Computed values

1. NiMn2Se4 in Fd-3m: DFT-r2SCAN magnetic moment 0.9 Bohr magnetons per atom
2. Na3LuCl6 in R-3, #148: r²SCAN+rVV10 conduction-band effective mass 4.10 mₑ
3. Ti3NiBi in P21/m: DFT-r2SCAN ρλ along the worst axis 67.3 ×10⁻¹⁶ Ω m²
4. FeInUS3 in Cmcm, #63: DFT-r2SCAN plasma energy 1.80 eV, r.m.s. Fermi speed 2.60 ×10⁵ m/s, ρ·λ 43.2 ×10⁻¹⁶ Ω m², smallest principal plasma frequency 0.46 eV, ω_p,max 2.64 eV, resistivity × MFP along the best axis 20.5 ×10⁻¹⁶ Ω m²
5. BaCoNpO6 in P312, #149: r²SCAN+U minimum cobalt–oxygen bond distance d_min 1.92 angstrom, minimum neptunium–oxygen bond distance d_min 2.01 angstrom, minimum barium–oxygen bond distance d_min 2.68 angstrom
6. double perovskite Ba2SmSbO6: DFT-r2SCAN energy separation between the two highest valence bands 0.00 eV
7. Tl3Cd2SnF9 in P-3m1, #164: DFT-r2SCAN minimum cadmium–fluorine bond distance d_min 2.19 angstrom, minimum tin–fluorine bond distance d_min 2.34 angstrom, minimum thallium–fluorine bond distance d_min 2.90 angstrom
8. VO(PO4) in C2/m: r²SCAN+rVV10 shifted to the HSE06 gap direct absorption edge (α = 1 μm⁻¹) 3.66 eV, theoretical excess of the optical onset over the energy gap 0.31 eV, direct absorption edge (α = 10 μm⁻¹) 3.78 eV, direct-transition absorption coefficient α(589 nm) 0.00 per μm, ideal solar cell efficiency for a 0.5 μm thick absorber with direct absorption only 0.6 %
9. ZnTaO3F in P-1, #2: DFT-r2SCAN DOS effective mass m_d* of the conduction band 3.1 mₑ, CB effective density of states at 300 K 1.4e+20 per cm³, splitting between the lowest and second-lowest conduction bands 0.17 eV, hole effective mass m_h* 3.1 mₑ, hole density-of-states effective mass 4.5 mₑ, valence band effective density of states N_v at 300 K 2.4e+20 per cm³
10. Rb2LiMnH6 in P-3m1, #164: DFT-r2SCAN effective mass of conduction electrons within the a–b plane 2.5 mₑ, electron effective mass along [001] 1.1 mₑ
11. HfTaSnC in P-3m1, #164: DFT-r2SCAN Hf 5d orbital occupancy per atom 3.0, centroid of the occupied Hf 5d PDOS (E_F = 0) -3.36 eV, Ta 5d orbital occupancy per atom 4.0, centroid of the occupied Ta 5d PDOS (E_F = 0) -3.50 eV, Sn 5s orbital occupancy per atom 1.4, centroid of the occupied Sn 5s PDOS (E_F = 0) -8.10 eV
12. V5GaC2 in Immm, #71: DFT-r2SCAN V 3d orbital occupancy per atom 3.9, centroid of the occupied V 3d PDOS (E_F = 0) -2.25 eV, Ga 4s orbital occupancy per atom 1.2, centroid of the occupied Ga 4s PDOS (E_F = 0) -7.38 eV, Ga 4p orbital occupancy per atom 2.6, centroid of the occupied Ga 4p PDOS (E_F = 0) -3.03 eV
13. K3SbBr2F6 in C2/m, #12: r²SCAN shifted to the HSE06 gap n (E ∥ b, λ = 589 nm) 1.48, index of refraction for 589 nm light polarized perpendicular to the bc-plane 1.48, n_c(589 nm) 1.50
14. Sc2TaRu3 in Cmmm, #65: DFT-r2SCAN elastic modulus c11 325 GPa, elastic modulus c12 157 GPa, elastic modulus c13 98.9 GPa, elastic modulus c22 323 GPa, elastic modulus c23 101 GPa, elastic modulus c33 348 GPa
15. La4Rh3 in I-43d, #220: DFT-r2SCAN formation enthalpy -0.7 eV/atom
16. Li2SrNbF8 in I-4: DFT-r2SCAN average Bader charge of Li 0.92 e, average Bader charge of Sr 1.73 e, average Bader charge of Nb 2.74 e, average Bader charge of F -0.79 e